Calculated properties

According to r2SCAN, O_i near the a-Al2O3/a-InGaZn4O7 interface (2.5 Å into the amorphous InGaZn4O7 from interface 2, bonded to 3 In at charge 0, bonded to 3 In at charge -2) (remark: one site in one model; the glass itself may hold the carrier; includes a wider rearrangement of the stack; the defect moves or rebonds away from this site; not converged with the cell's size; the same calculation in HSE06 missed its lab check) has a Fermi level above the amorphous InGaZn4O7 VBM at which charge states 0 and -2 have equal formation energy of 0.90 eV.
At the r2SCAN+rVV10 level, SiCl4 on chlorinated r-TiO2(110) with terminal and bridging Cl densities of 2.6 and 2.6 nm⁻² (coverage 0.87 per nm², intact) (remark: not checked against measurements; depends on the slab's thickness) shows an Ead (negative values indicate attraction to the surface) of -0.55 eV.
At the r2SCAN + transition-state theory level, interstitial H in amorphous InGaZnO4 (cooled at 270 K/ps) (168-atom sample no. 8) (remark: a learned potential made the glass; the activation energy is too high, to judge by measurements) shows a log10 of the defect diffusion coefficient in cm²/s at 100 °C, with the Fermi level at the CBM and trapping at charge -1 of -16.2, a log10 of the defect diffusion coefficient in cm²/s at 200 °C, with the Fermi level at the CBM and trapping at charge -1 of -13.3, a log10 of the defect diffusion coefficient in cm²/s at 300 °C, with the Fermi level at the CBM and trapping at charge -1 of -11.4 and a log10 of the defect diffusion coefficient in cm²/s at 400 °C, with the Fermi level at the CBM and trapping at charge -1 of -10.0.
At the PBEsol level, antipolar orthorhombic (Pbca) ZrO2 with Si on 6.25% of the cation sites, with the dopants filling adjacent cation planes in turn, normal to the polar phase's c axis (stress-free, Zr30Si2O64 cell) (remark: not checked against measurements) shows an energy difference from the polar Pca2_1 phase, E − E(Pca2_1) of -1.5 meV per formula unit.
According to HSE06, the O–vacancy pair (O_C–Vac_C) in cubic diamond (C) (charge -2, spin 1, about Cs symmetry, nucleus: O with 2 C at 1.40 Å, part of the defect, 2.39 Å from the atom with the most spin) has a principal component of A(¹⁷O) with the smallest absolute value of 0.51 MHz, a principal component of A(¹⁷O) with the second-largest magnitude of 1.09 MHz, a largest-magnitude principal value of the ¹⁷O hyperfine tensor of -1.92 MHz and a core-polarisation term of the isotropic ¹⁷O HFCC of 0.90 MHz.
At the rev-vdW-DF2 level, nitrogen interstitial in the subsurface region of Ru(0001) (the most weakly bound atom of an adsorbed layer of 5.2 N atoms/nm² (3 per cell), with the others left on the surface, most stable site 2.15 to 4.3 Å deep) shows a perpendicular height of nitrogen measured from the outermost atoms of the clean surface of -3.04 Å, a minimum N–Ru interatomic distance of 1.99 Å, a shortest distance from this nitrogen atom to another nitrogen atom of the layer of 4.47 Å and a partial charge on N from Bader analysis of -1.03 e.
At the r2SCAN+rVV10 level, Ag/1T-HfS2 monolayer with one upper-face S monovacancy (one Ag atom, no substrate) (where it lands from below) shows a net atomic charge of Ag from Bader analysis of 0.55 e, a Hirshfeld magnetic moment of Ag of 0.00 μB, a total spin moment M_tot of 1 μB and a closest Ag–S distance of 2.56 Å.
At the HSE06 on r2SCAN geometries level, 3C-SiC (F-43m) with Te on 6.25% of the C sites (3.0×10²¹ cm⁻³) (periodic array of neutral dopants, at the undoped r2SCAN lattice, no spin-orbit coupling) (remark: not checked against measurements; the mass is rough, as the band is strongly mixed) shows a folding-corrected band slope dE/dk at the Fermi surface relative to the undoped band's of 1.06.
At the r2SCAN+rVV10 level, the reaction SiH2Cl2(g) → SiHCl2* + H* (dissociative adsorption) at the two atoms of one dimer (bare Si and bare Si) on clean Si0.5Ge0.5(001)-2×1 (2.46 nm² cell) (remark: one random arrangement of the alloy) shows a TS distance between the two Si atoms that become bonded of 2.86 Å, a transition-state interatomic distance of the H–Si bond made in the reaction of 1.67 Å, a transition-state interatomic distance of the Si–H bond broken in the reaction of 1.61 Å and a lower bound on the magnitude of the imaginary frequency at the transition state of 84 cm⁻¹.
At the r2SCAN + spin-orbit coupling level, HfOsSi (P-62m, #189) (remark: not checked against measurements; the lattice has imaginary phonons at 295 K in one or more functionals) shows a G/A (ballistic) across (0001) of 0.817 ×10¹⁵ S/m², a G/A (ballistic) across (10-10) of 0.248 ×10¹⁵ S/m², a G/A (ballistic) across (11-20) of 0.246 ×10¹⁵ S/m², a G/A (ballistic) across (10-11) of 0.712 ×10¹⁵ S/m² and a ballistic conductance per area, mean over all planes of 0.504 ×10¹⁵ S/m².
According to HSE06 + Boltzmann transport with a constant relaxation time, Ni3Sn (Pmmn, #59) (r2SCAN structure, axes a < c < b) (remark: the same calculation in r2SCAN missed its lab check on Hall coefficients for a constant mean free path; the mean Hall coefficient's sign depends on the scattering that is assumed) has an ordinary low-field Hall coefficient RH for B ∥ a at 295 K (negative for electrons) of 0.269 ×10⁻¹⁰ m³/C, an ordinary Hall effect (OHE) coefficient in a weak b-axis magnetic field at 295 K (negative for electrons) of -0.197 ×10⁻¹⁰ m³/C, an ordinary Hall resistivity per unit field ρH/B at 295 K for weak B along c (negative for electron-like conduction) of 0.288 ×10⁻¹⁰ m³/C and a direction-averaged ordinary low-field Hall coefficient RH at 295 K (negative for electrons) of 0.120 ×10⁻¹⁰ m³/C.
According to rev-vdW-DF2, the reaction CoH(PF3)3* → Co(PF3)3* + H* on Si-terminated CoSi2(111) (remark: this method missed its lab check) has an intrinsic activation energy of the surface step, from the adsorbed reactant of 0.36 eV.
At the ωB97M-V/SMD//B3LYP-D4 level, the aqueous cleavage of the Si-N bond of SiF3-N(SiH3)2 (a cluster model of silicon nitride) by OH⁻ with N(CH3)4⁺ (3 further explicit waters, etchant at 1 mol/L, its parts already together, associative path) (remark: this method missed its lab check; ωB97M-V's Si-N barriers are far below those from measured etch rates) shows a gas-phase electronic energy component of the Gibbs free energy of activation at 25 °C of 51.9 kJ/mol, a contribution of implicit solvation to the free energy of activation at 25 °C of 42.7 kJ/mol, a contribution of the zero-point energy change to the free energy of activation at 25 °C of -11.4 kJ/mol, a thermal contribution to the activation enthalpy (excluding zero-point energy) at 25 °C of -2.8 kJ/mol and an entropic barrier −TΔS‡ at 25 °C of 5.7 kJ/mol.
According to transition-state theory on optB88-vdW//r2SCAN+rVV10, the reaction Mo(MeCp)(CO)2(NO) → O* + C8H7MoNO2* (Mo(MeCp)(CO)2(NO) = dicarbonyl(methylcyclopentadienyl)(nitrosyl)molybdenum) at a full inhibitor layer of bis(dimethylamino)dimethylsilane (bound by SiMe2(NMe2)2 → SiC4H12N* + C2H6N*; 1.3 per nm²), less one molecule per cell, on bare W(110) (1.48 nm² cell, gas at 10 Pa) (remark: not checked against measurements; an upper limit; with estimated vibrations) has a base-10 logarithm of the per-site net rate in s⁻¹ at 150 °C, assuming no competing reactions of 4.2, a base-10 logarithm of the per-site net rate in s⁻¹ at 250 °C, assuming no competing reactions of 4.2 and a base-10 logarithm of the per-site net rate in s⁻¹ at 350 °C, assuming no competing reactions of 4.1.
According to ωB97X-D3(BJ), gaseous TeCl(NMe2)⁻ (doublet, anion of: chloro(dimethylamido)tellurium) has a distance between the tellurium and chlorine atoms of 2.792 Å, a distance between the tellurium and nitrogen atoms of 2.068 Å and a Cl–Te–N angle of 167 degrees.
At the HSE06 (relaxed in HSE06) level, hydrogen interstitial defect in amorphous In-Ga-Zn oxide of metal composition In:Ga:Zn = 10:1:1 (mean over samples, Fermi level at the conduction band minimum, against ½H2) (remark: a learned potential made the glass; the activation energy is too high, to judge by measurements) shows a combined formation (lowest) and long-range migration energy, E_f + Eb, in the +1 charge state of -0.17 eV.
At the r2SCAN level, an O atom (bonded to 2 Ga and 1 Zn; 2.88 Å from the defect) at an O vacancy holding one H (charge +1; as H on metal; the missing O was bonded to 1 In, 1 Ga and 1 Zn; nearest metals Ga at 1.7 Å, Zn at 1.9 Å, In at 2.9 Å, Zn at 3.5 Å and Ga at 3.5 Å) in In-Ga-Zn oxide (amorphous, 1:2:1 metal atomic ratio) (remark: not checked against measurements; a learned potential made the glass; includes a lasting rearrangement of the glass; without the cell's charged background, about 0.2 eV higher per unit of positive charge; with the core hole its sign may differ) shows an initial-state O 1s core-level binding energy shift relative to the O average in the defect-free film of 0.01 eV and an initial-state ΔBE(O 1s) vs. the same atom without the defect of -0.07 eV.
At the RPBE ΔSCF on r2SCAN+rVV10 geometries level, a surface Ta atom (bonded to 5 N, and to Br of the adsorbate; 0.5 Å below the adsorbate-free surface's top heavy atom) beside reacted HBr (split into Br (on Ta) and H (on Ta)) on clean (100) facet of the cubic polymorph of TaN (distorted structure) (coverage 0.65 per nm²) (remark: its lab check passed, but had no case like this; the thin slab distorts; the surface is metastable, as it has a lower form; the slab is probably too thin, so it may be 0.4 eV off; other products may be lower) shows a Ta 4f7/2 CLS relative to the substrate component of -0.08 eV.
According to B2GP-PLYP-D3(BJ)//ωB97X-D3(BJ), the gas-phase dissociative electron attachment e⁻ + Ru(PH3) → Ru⁻ + PH3 (remark: not checked against measurements; a species has a lower, rearranged form; an atom's spin-orbit lowering may be too small) has a thermodynamic energy threshold E_thr at 0 K of 0.38 eV.
According to B2GP-PLYP-D3(BJ)//ωB97X-D3(BJ), dissociative electron capture by gaseous TeH(SH) to give Te(SH) + H⁻ (remark: not checked against measurements) has a thermodynamic energy threshold E_thr at 0 K of 1.96 eV.
According to r2SCAN ΔSCF on r2SCAN+rVV10 geometries, a surface O atom (bonded to Si, and to C of the adsorbate; 1.2 Å below the adsorbate-free surface's top heavy atom) beside reacted benzaldehyde (inserted into a surface Si-O bond) on dehydrated amorphous SiO2 surface exposing strained silicon atoms and bearing 1.4 free OH groups per square nanometer (coverage 0.69 per nm²) (remark: its lab check passed, but had no case like this; one small patch, and a learned potential made the glass; the surface is metastable, as it has a lower form; other products may be lower) has an O 1s core ionization energy (relative to the vacuum level of the surface with no adsorbate, calibrated using one experimental peak) of 537.77 eV, an O 1s CLS relative to the substrate component of -0.40 eV, an initial-state contribution to the substrate-referenced oxygen 1s binding-energy shift of -0.08 eV and an O 1s core-level shift from the substrate line (final-state part only) of -0.32 eV.
At the ωB97M-V//r2SCAN+rVV10 level, the reaction [C6H5S]* + Ru(tmm)(CO)3 → [C6H5S]Ru(tmm)(CO)2* + CO (Ru(tmm)(CO)3 = tricarbonyl(trimethylenemethane)ruthenium) at a full inhibitor layer of benzenethiol (bound by PhSH + NH2* → C6H5S* + NH3; 3.4 per nm²) on a-Si3N4 with an areal density of 4.3 per nm² for NH2 and 4.3 per nm² for NH (1.16 nm² cell) (remark: not checked against measurements; a higher saddle may lie on the way; an unconfirmed saddle; its edge-sharing tetrahedra may be unusually reactive; one patch of a glass that a learned potential made; the slab has a lower form) shows a transition-state energy relative to the separated reactants of 2.44 eV and an activation energy Ea referenced to the adsorbed state of 3.03 eV.
According to DD-PBE0 on HSE06 geometries, Cu on Si's site in 4H-SiC (P63mc) (4H polytype, charge +1, spin 1, on the hexagonal site of Si, about C1 symmetry, nucleus: Si with 4 C at 1.88 to 1.89 Å, 1.88 Å from the atom with the most spin) has a spin density integrated over the atom's Voronoi cell of 0.007 electrons.
At the r2SCAN+rVV10//rev-vdW-DF2 level, the reaction Ir(CH2CHCHCH2)(Cp)* + O* → Ir(CH2CHCCH2)(Cp)* + OH* on Ir(111) (remark: the same calculation in rev-vdW-DF2 missed its lab check; a lower path, on which other bonds change too, may exist; no saddle was found on the path) shows an Ea along the proposed path (from separately adsorbed reactants) of 0.53 eV.